Simulation summary

r²SCAN+rVV10 run on Ni₃B (010) (Pnma) on a ZnCN₂ (110) (I-42d) substrate (remark: this method failed a lab check: work of separation) finished: ideal work of separation (W_sep) = 1.61 J m-2
r2SCAN run on Ta2Be (I4/mcm) finished: formation energy = -0.19 eV/atom
r²SCAN+rVV10 run on HfN (100) (Fm-3m) on a BeS (100) (F-43m) substrate finished: shortest distance across the interface = 1.67 Å, interface dipole (ID) = -1.25 eV
r²SCAN+rVV10 with HSE06 band edges run on Ag₃PSe₄ (010) (Pmn2₁) with a CaF₂ (111) (Fm-3m) overlayer finished: VBM of CaF₂ relative to Ag₃PSe₄ = -4.04 eV, CBM of CaF₂ relative to Ag₃PSe₄ = 4.13 eV
HSE06 + spin-orbit coupling run on Ga₀.₈₇₅Al₀.₁₂₅As/Ga₀.₈₇₅In₀.₁₂₅As heterojunction (substrate: GaAs(001)) finished: CBM of Ga0.875In0.125As relative to Ga0.875Al0.125As = -0.216 eV, VBM of Ga0.875Al0.125As relative to Ga0.875In0.125As = -0.134 eV, calculated Eg(Al₀.₁₂₅Ga₀.₈₇₅As) = 1.44 eV, calculated Eg(In₀.₁₂₅Ga₀.₈₇₅As) = 1.09 eV
r²SCAN+rVV10 with HSE06 band edges run on Hf (10-10) (P6₃/mmc) deposited on BAs (110) (F-43m) (remark: this method failed a lab check: a barrier's change between two metals on one substrate) finished: electron barrier height = 1.02 eV, hole barrier height = 0.737 eV
r2SCAN run on Ba3SrO4 (Pm-3m), (310) surface finished: E_surf = 0.56 J m-2
r²SCAN+rVV10 run on Al (111) bonded to YAlO₃ (001) (orthorhombic perovskite type) finished: metal–substrate distance = 1.90 Å